First-principles data

DFT-PBE run on YAl4N5 (space group I4/m) finished: bulk modulus = 207 GPa
DFT-PBEsol run on InGa5P3As3 (space group Pm), uniaxial strain ∥ [100]: -3% finished: volume = 21.9 Å³/atom
r2SCAN+rVV10 run on ordered W0.25Mo0.75S2 (space group Imm2), +3% equibiaxial strain in (010) finished: mean electron effective mass = 0.59 m_e
DFT-HSE06 run on CuCl (space group Fm-3m) finished: calculated band gap = 2.45 eV; vs expt.: CuCl (phase not stated): band gap 3.4 eV (4.2 K, direct)
DFT-PBEsol run on strontium digallide (SrGa2) (space group P6/mmm), uniaxial strain ∥ [1-100]: -4.5% finished: volume = 24.6 Å³/atom
HSE06@PBE run on WRe2S3Se3, sheet, biaxial in-plane strain ε = -2% (remark: doubtful) finished: ionization energy = 4.70 eV
DFT-PBE run on Ca2PbHfO6 (space group I4/m) finished: formation energy = -2.50 eV/atom
DFT-PBEsol run on CoZnO2 (space group R-3m), initial structure: C2/m finished: calculated band gap = 0.00 eV
DFT (LDA) run on SnMgO2 (space group P4mm) finished: formation energy = -1.99 eV/atom
DFT-PBEsol run on anti-NiAs-type niobium mononitride, uniaxial strain ∥ [1-100]: +1.6% finished: density of states within about 0.2 eV of the Fermi level = 0.300 states/eV per atom, mean Fermi velocity = 4.219 10⁵ m/s, energy relative to the unstrained cell = 2.485 meV/atom, uniaxial stress, positive in tension = 5.322 GPa
GFN1-xTB (tight binding) run on SnSiGe2 (space group I-42d), -3% biaxial strain in the (001) plane, other dimensions held finished: energy relative to the unstrained cell = 25.01 meV/atom, mean in-plane stress, positive in tension = -5.691 GPa
DFT-PBEsol run on ordered PbHf0.5Ti0.5O3 (space group P4mm), -1% equibiaxial strain in (001) (remark: doubtful) finished: mean electron effective mass = 0.47 m_e